{"formula": "intermetallic BaCaPb(100) surface", "sg": "No. 129", "case": "10.5 Å thin film", "xc": "DFT-r2SCAN", "ionization potential [eV]": 2.6}
{"formula": "palladium tungsten phosphide (PdWP₂)", "sg": "No. 194", "xc": "DFT-r2SCAN", "formation energy [eV per atom]": -0.4}
{"formula": "intermetallic Zr₄CoGa(101) surface", "sg": "No. 124", "case": "4.1 Å thin film", "xc": "DFT-HSE06", "remark": "doubtful: it includes the strain energy of another functional's geometry", "surface energy [J/m²]": 1.7}
{"formula": "iron cobalt nickel germanide (Fe₃Co₂NiGe₃)", "sg": "No. 38", "xc": "mBEEF", "remark": "doubtful: it includes the strain energy of another functional's geometry", "formation energy [eV per atom]": -0.2}